Calculated properties

Task: estimate the DFT (r2SCAN) result for Li6GeWS8 in P-42m.
Answer: atomic volume 26.8 Å3/atom

Task: estimate the WC result for InAlSb2 in P-4m2 (at 8 GPa).
Answer: atomic volume 28.0 Å3/atom